Computed values

r2SCAN gives CrCuAl2 (P4/mmm) a reflectance (λ = 450 nm) of 55 %, a reflectance (λ = 550 nm) of 55 %, a reflectance (λ = 633 nm) of 56 % and a reflectance (λ = 650 nm) of 56 %.
r2SCAN gives Ca2MgIr4Sn3 (P-4m2) an ε$_{2}$^inter(3 eV) of 10 and an ε$_{2}$^inter(5 eV) of 5.6.